Simulation summary

ordered Hf₀.₅Zr₀.₅O₂ (Pc), Sr dopant on a Hf site adjacent to a Si dopant on a Hf site (Sr_Hf–Si_Hf), polar orthorhombic phase, Hf and Zr in alternate (001) planes, charge -1, spin 1/2, about C1 symmetry, nucleus: Zr with 7 O at 2.05 to 2.27 Å, 2.27 Å from the atom with the most spin
functional: PBEsol on HSE06 geometries
remark: this charge is never the stable one
⁹¹Zr quadrupole coupling constant C_Q: -44.3 MHz
N↑ − N↓ in the atom's Voronoi cell: -0.008 electrons

monoclinic ZrO2 (P21/c), Ti on Zr's site next to interstitial O, charge -1, spin 1/2, about C1 symmetry, nucleus: Zr with 8 O at 2.07 to 2.36 Å, 2.2 Å from the atom with the most spin
functional: PBEsol on HSE06 geometries
remark: this charge is never the stable one
⁹¹Zr quadrupole coupling constant C_Q: 17.9 MHz
N↑ − N↓ in the atom's Voronoi cell: -0.010 electrons

wurtzite AlN (P63mc), Hf on Al's site next to Zr on Al's site, charge +1, spin 1/2, about C1 symmetry, nucleus: Zr with 4 N at 2.04 to 2.10 Å, part of the defect and with the most spin
functional: DD-PBE0 on HSE06 geometries
remark: not checked against measurements
⁹¹Zr quadrupole coupling constant C_Q: 38.0 MHz

baddeleyite-type hafnium oxide, Zr dopant on a Hf site adjacent to a C dopant on an O site (Zr_Hf–C_O), charge -1, spin 1/2, on the O site with 4 Hf at a mean 2.20 Å, about C1 symmetry, nucleus: Zr with 6 O at 2.06 to 2.30 Å and 1 C at 2.18 Å, part of the defect, 2.18 Å from the atom with the most spin
functional: PBEsol on HSE06 geometries
remark: this charge is never the stable one
⁹¹Zr quadrupole coupling constant C_Q: -24.5 MHz
N↑ − N↓ in the atom's Voronoi cell: 0.028 electrons

zircon (ZrSiO₄), P dopant on a Si site adjacent to a F dopant on an O site (P_Si–F_O), charge -1, spin 1/2, about C1 symmetry, nucleus: Zr with 1 F at 2.10 Å and 7 O at 2.17 to 2.33 Å, 3.47 Å from the atom with the most spin
functional: PBEsol on HSE06 geometries
remark: not checked against measurements; this charge is never the stable one
⁹¹Zr quadrupole coupling constant C_Q: -33.1 MHz

C-type yttrium oxide, Zr dopant on an Y site adjacent to a Zr dopant on an Y site (Zr_Y–Zr_Y), charge -1, spin 1/2, on the Y site with 6 O at a mean 2.28 Å and the Y site with 6 O at a mean 2.28 Å, about C1 symmetry, nucleus: Zr with 6 O at 2.16 to 2.26 Å, part of the defect and with the most spin
functional: HSE06
remark: not checked against measurements
⁹¹Zr quadrupole coupling constant C_Q: -33.0 MHz
nuclear quadrupole coupling asymmetry η: 0.57

corundum (alumina), Zr dopant on an Al site adjacent to a Ga dopant on an Al site (Zr_Al–Ga_Al), charge 0, spin 1/2, about C1 symmetry, nucleus: Zr with 6 O at 2.00 to 2.19 Å, part of the defect and with the most spin
functional: r2SCAN on HSE06 geometries
remark: not checked against measurements; this charge is never the stable one
⁹¹Zr quadrupole coupling constant C_Q: -44.5 MHz